{"formula": "SrPd2InSn", "sg": "P4/nmm, tetragonal", "xc": "r²SCAN", "DOS within ~0.2 eV of E_F [states/eV per atom]": 0.530, "single-crystal elastic constant C11 [GPa]": 106.5, "single-crystal elastic constant C12 [GPa]": 45.71, "single-crystal elastic constant C13 [GPa]": 75.99, "single-crystal elastic constant C33 [GPa]": 95.83, "single-crystal elastic constant C44 [GPa]": -22.10}
{"formula": "Pt3Sb2", "sg": "Ibam, orthorhombic", "case": "(110) slab, 22.3 Å film", "xc": "HSE", "DOS within ~0.2 eV of E_F [states/eV per atom]": 0.268}
{"formula": "YbNiGa", "sg": "Pnma, orthorhombic", "case": "(001) slab, 14.7 Å film", "xc": "SOGGA", "DOS within ~0.2 eV of E_F [states/eV per atom]": 0.633}
{"formula": "ZrCuGe", "sg": "Pnma, orthorhombic", "case": "(001) slab, 14.6 Å film", "xc": "HISS", "DOS within ~0.2 eV of E_F [states/eV per atom]": 0.382}
{"formula": "K2NiF4-type Sr2CrO4", "case": "(001) slab, 12.6 Å film", "xc": "GGA-PBEsol", "DOS within ~0.2 eV of E_F [states/eV per atom]": 0.401, "spin polarization near the Fermi level [%]": 91.33, "highest spin magnetic moment among all atomic sites [Bohr magnetons]": 1.494}
{"formula": "BaPdGe", "sg": "P2_13, cubic", "case": "(001) slab, 13.5 Å film", "xc": "HSE", "DOS within ~0.2 eV of E_F [states/eV per atom]": 0.404}
{"formula": "Pd3AuZn4", "sg": "P4/mmm, tetragonal", "xc": "r²SCAN", "DOS within ~0.2 eV of E_F [states/eV per atom]": 0.275}
{"formula": "Mg2LaPt2", "sg": "I4/mmm", "case": "(100) surface, 6.1 Å film", "xc": "GGA-PBEsol", "remark": "doubtful", "DOS within ~0.2 eV of E_F [states/eV per atom]": 0.323}
{"formula": "Co5Al", "sg": "P-62m, hexagonal", "case": "(10-10) slab, 3.7 Å film", "xc": "HSE", "remark": "doubtful: the cells may be in different spin or electronic states, so their differences needn't come from the stated change", "DOS within ~0.2 eV of E_F [states/eV per atom]": 0.281, "spin polarization near the Fermi level [%]": -4.48, "highest spin magnetic moment among all atomic sites [Bohr magnetons]": 2.195}
{"formula": "ScHfAu4", "sg": "C2/m, monoclinic", "case": "(010) slab, 8.8 Å film", "xc": "GGA-PBEsol", "DOS within ~0.2 eV of E_F [states/eV per atom]": 0.549}
{"formula": "Ca3Mg3In2Ga", "case": "(10-10) film, about 14 Å thick (on the ordered crystal's own axes), with Sr for the outermost Ca", "xc": "GGA-PBEsol", "remark": "doubtful", "DOS within ~0.2 eV of E_F [states/eV per atom]": 0.620}
{"formula": "Ru2Co3Ni", "sg": "P3m1, trigonal", "case": "(11-20) slab, 6.5 Å film", "xc": "HSEsol", "remark": "doubtful: the cells may be in different spin or electronic states, so their differences needn't come from the stated change", "DOS within ~0.2 eV of E_F [states/eV per atom]": 0.355, "spin polarization near the Fermi level [%]": 12.80}
{"formula": "Ca2In2Bi3", "sg": "C2/m", "case": "(110) surface, 8.7 Å film", "xc": "r²SCAN", "DOS within ~0.2 eV of E_F [states/eV per atom]": 0.546}
{"formula": "La2PdAs", "sg": "Cmcm, orthorhombic", "xc": "vdW-DF-cx", "DOS within ~0.2 eV of E_F [states/eV per atom]": 0.641}
{"formula": "Co5Ni2", "sg": "C2/m, monoclinic", "case": "(001) slab, 16.2 Å film", "xc": "r²SCAN", "DOS within ~0.2 eV of E_F [states/eV per atom]": 0.832, "spin polarization near the Fermi level [%]": -68.02, "highest spin magnetic moment among all atomic sites [Bohr magnetons]": 2.177}
{"formula": "TaFeB4", "sg": "P6/mmm, hexagonal", "xc": "HSE", "remark": "doubtful: the cells may be in different spin or electronic states, so their differences needn't come from the stated change", "DOS within ~0.2 eV of E_F [states/eV per atom]": 0.232}
{"formula": "TaMoS4", "sg": "Pmma, orthorhombic", "case": "free-standing 2D crystal, 1 layer", "xc": "r²SCAN", "DOS within ~0.2 eV of E_F [states/eV per atom]": 0.395}
{"formula": "TaWN2", "sg": "Cmc2_1, orthorhombic", "case": "(110) slab, 4.1 Å film", "xc": "HISS", "DOS within ~0.2 eV of E_F [states/eV per atom]": 0.303}
{"formula": "TaNbSn", "sg": "I4mm", "xc": "HSE", "DOS within ~0.2 eV of E_F [states/eV per atom]": 0.324, "mean carrier speed at the Fermi energy [10⁵ m/s]": 5.878}
{"formula": "LaRuIrGa2", "sg": "I-4m2", "case": "(100) surface, 4.4 Å film", "xc": "vdW-DF-cx", "DOS within ~0.2 eV of E_F [states/eV per atom]": 0.732}
{"formula": "HfZrGe2", "sg": "Pmc21", "xc": "HSE", "DOS within ~0.2 eV of E_F [states/eV per atom]": 0.154}
{"formula": "Ba2YS3", "sg": "C2/m, monoclinic", "case": "(010) slab, 18.9 Å film", "xc": "r²SCAN", "DOS within ~0.2 eV of E_F [states/eV per atom]": 0.323}
{"formula": "Ni3Bi2Te2", "case": "(001) thin film, about 12 Å thick (on the ordered crystal's own axes), with As for the outermost Bi", "xc": "HSE", "DOS within ~0.2 eV of E_F [states/eV per atom]": 0.405}
{"formula": "Ru4Ni3", "sg": "C2/m, monoclinic", "case": "(001) slab, 15.2 Å film", "xc": "HSE", "DOS within ~0.2 eV of E_F [states/eV per atom]": 0.691}
{"formula": "ReB2-type tungsten diboride", "xc": "GGA-PBEsol", "DOS within ~0.2 eV of E_F [states/eV per atom]": 0.122}
{"formula": "Ta3Nb4", "sg": "I4/mmm, tetragonal", "case": "(110) slab, 9.3 Å film", "xc": "GGA-PBEsol", "DOS within ~0.2 eV of E_F [states/eV per atom]": 1.325}
{"formula": "TiTa2Te4", "sg": "C2/m, monoclinic", "case": "(110) slab, 10.4 Å film", "xc": "r²SCAN", "DOS within ~0.2 eV of E_F [states/eV per atom]": 0.283, "spin polarization near the Fermi level [%]": 56.51, "highest spin magnetic moment among all atomic sites [Bohr magnetons]": 1.251}
{"formula": "Cd2OSe", "sg": "Cmc2_1, orthorhombic", "xc": "r2SCAN+D3(BJ)-ATM", "DOS within ~0.2 eV of E_F [states/eV per atom]": 0.046}
{"formula": "Sc3AuAl2", "sg": "P4/mmm", "xc": "GGA-PBEsol", "DOS within ~0.2 eV of E_F [states/eV per atom]": 0.745, "isotropic shear modulus μ (Hill approximation) [GPa]": 41.55, "Hill-averaged Young's modulus [GPa]": 108.2, "single-crystal elastic constant C11 [GPa]": 116.9, "single-crystal elastic constant C12 [GPa]": 84.80, "single-crystal elastic constant C13 [GPa]": 75.42}
{"formula": "Pt2PdSi4", "sg": "R-3m, rhombohedral", "case": "(10-11) slab, 9.9 Å film", "xc": "r²SCAN", "DOS within ~0.2 eV of E_F [states/eV per atom]": 0.419}
{"formula": "Mg4Rh5Ge", "sg": "P4/mmm, tetragonal", "case": "(110) slab, 8.6 Å film", "xc": "BLYP", "DOS within ~0.2 eV of E_F [states/eV per atom]": 0.711}
{"formula": "Ti2Co3Ge", "sg": "P6_3/mmc, hexagonal", "case": "(10-10) slab, 8.3 Å film", "xc": "GGA-PBEsol", "DOS within ~0.2 eV of E_F [states/eV per atom]": 1.213}